First-principles data

[r2SCAN+rVV10] SrPb4Se5 [Immm]: hole mass (along b) = 0.18 m_e, hole mass (along a) = 0.24 m_e, hole mass (along c) = 0.43 m_e
[r2SCAN] Y3Ni [Pnma]: elastic constant (C44) = 11.3 GPa, elastic constant (C55) = 26.4 GPa, elastic constant (C66) = 24.4 GPa